DFT results

According to r2SCAN, a neutral As-on-Te antisite in Cu3AsTe4 (space group I-42m) (32-atom cell, from the pure elements) has a formation energy of 0.46 eV.

At the HSE06+D3(BJ) level, Bi substituting for Te (site 3 of 8) in HfZr2PtTe8 (space group P3m1) (1 in 32) shows a substitution energy of 1.65 eV.

According to TPSS, a Sr$_{\mathrm{Ba}}$ center in BaGe$_{2}$Rh$_{3}$ (space group P6/mmm) (1 in 6) (remark: doubtful: it includes the strain energy of another functional's geometry) has a substitution energy of -0.12 eV.

According to r²SCAN-L, Ga$_{7}$In (space group I4/mmm) has a calculated band gap of 0.00 eV.